Computed values

compound; symmetry; theory; result; experiment
ordered Sb2Se0.75S2.25; Pm, No. 6; SevenNet-0+D3(BJ) (machine-learned potential); "shear modulus (Hill average) 13.22 GPa; Young's modulus (Hill average) 34.61 GPa; highest zone-centre vibration of the computed cell 279.8 cm⁻¹; energy of mixing from Sb2Se3 and Sb2S3 in the Pnma structure 1.820 meV/atom; Poisson's ratio (Hill average) 0.309"; -
Y2ScAlO6; P-6m2, No. 187; MACE-MPA-0 (machine-learned potential); "shear modulus (Hill average) 65.62 GPa; Young's modulus (Hill average) 171.8 GPa; elastic constant C11 213.2 GPa; elastic constant C12 112.7 GPa; elastic constant C13 117.4 GPa; elastic constant C33 227.1 GPa"; -
Cs2CdS2O6; R-3m, No. 166; DFT-PBEsol; "shear modulus (Hill average) 19.03 GPa; Young's modulus (Hill average) 48.45 GPa; elastic constant C11 95.68 GPa; elastic constant C12 43.63 GPa; elastic constant C13 18.53 GPa; elastic constant C33 31.07 GPa"; -
zinc-blende ZnO; -; WC; "shear modulus (Hill average) 37.66 GPa; Young's modulus (Hill average) 104.3 GPa; elastic constant C11 174.2 GPa; elastic constant C12 139.7 GPa; elastic constant C44 63.12 GPa; Poisson's ratio (Hill average) 0.385"; "ZnO (P63mc): Young's modulus 124 GPa (298 K); ZnO (hexagonal, P63mc): Poisson's ratio 0.358 (polycrystal, 293 K); ZnO (zincite, P63mc): shear modulus 46.8 GPa (298 K, isotropic average)"